Crystal & Symmetry & Case & Method & Remark & Defect formation energy of dissolved W, Mo-rich chemical potentials, bulk W reference [eV] & Defect formation energy of dissolved W, P-rich chemical potentials, bulk W reference [eV] \\
\hline
MoP & P-6m2 & W on Mo's site, rich limits set by the pure elements or spontaneous vacancies, ignoring other compounds & PBEsol on r²SCAN geometries & not checked against measurements & 0.50 & -1.02 \\